First-principles data

compound  symmetry  method  result
Fe3PtNi2  Pmma  PBEsol  density of states within about 0.4 eV of the Fermi level 0.809 states/eV per atom; spin polarisation near the Fermi level -29.55 %; largest spin moment on one atom 2.756 μB
InSbTe₃  Cmc2₁, #36  HSE06+D3  density 6.345 g/cm³; mean distance to the nearest neighbour 2.924 Å; lattice constant a 4.238 Å; lattice constant b 21.16 Å; lattice constant c 7.231 Å; mean distance from the Te site to its first shell of neighbours 3.030 Å
Fe₄IrMnSi₂  P-4m2, #115  TM  net magnetic moment 1.20 μB/atom
Zr3TiNb2Ge4  Amm2  HSE06  formation energy -0.83 eV/atom